First-principles data

Q: What does r2SCAN+rVV10 with HSE06 band edges give for an I-42d AgInSe2(103)/I-42d CuInTe2(103) heterostructure (remark: not checked against measurements)?
A: The VBO (AgInSe2 − CuInTe2) is -0.62 eV and the CBO (AgInSe2 − CuInTe2) is -0.57 eV.

Q: What does r2SCAN with HSE06 band edges give for TiSe/β-Ga2O3(100) (remark: this method failed its lab check)?
A: The electron barrier height is 0.13 eV and the hole barrier height is 4.06 eV.